First-principles data

According to DD-r2SCANH, orthorhombic KSi2N3 (No. 36) has a calculated band gap of 6.1 eV.
According to r²SCAN, trigonal Li3Sc3Pt2Sn3 (No. 156) has a calculated band gap of 0.2 eV.